Simulation summary

| Crystal | Space group | System | Theory | Principal ¹³C hyperfine coupling constant of smallest magnitude [MHz] | A(¹³C) principal value (second largest in magnitude) [MHz] | ¹³C hyperfine tensor eigenvalue with the largest absolute value [MHz] | Core-polarization contribution to the ¹³C isotropic hyperfine coupling constant [MHz] |
|---|---|---|---|---|---|---|---|
| diamond (carbon) | - | carbon self-interstitial, charge -1, spin 1/2, about C2v symmetry, nucleus: C with 4 C at 1.49 to 1.56 Å, 2.21 Å from the atom with the most spin, mean of 4 alike | HSE | 36.0 | 36.8 | 46.0 | -2.05 |
| 4H-carborundum | P6₃mc | substitutional copper on the silicon site, 4H polytype, charge 0, spin 3/2, on the hexagonal site of Si, about C3v symmetry, nucleus: C with 4 Si at 1.88 to 1.90 Å, 4.77 Å from the atom with the most spin, mean of 3 alike | HSE | 2.26 | 2.32 | 5.56 | -1.04 |